single Cl-for-O substitution in amorphous-phase Ga₂O₃, charge +1, as a chloride ion, with Cl bonded to Ga at 2.37 Å, Ga at 2.66 Å, Ga at 2.68 Å
functional: r²SCAN
remark: a learned potential made the glass; a lower form of another sort isn't counted
largest harmonic vibrational wavenumber with only the defect atoms free to move: 264 1/cm
Bader charge q_Bader of that Cl: -0.67 e

F_O in low-density a-InGaZnO₄ (5.53 g/cm³), charge -1, as a fluoride ion, with two electrons trapped near it, with F bonded to In at 2.22 Å, In at 2.33 Å, In at 2.55 Å
functional: r²SCAN
remark: a learned potential made the glass; the ion has left its site, so it's more like an interstitial near a neutral vacancy
largest harmonic vibrational wavenumber with only the defect atoms free to move: 312 1/cm
Bader charge q_Bader of that F: -0.82 e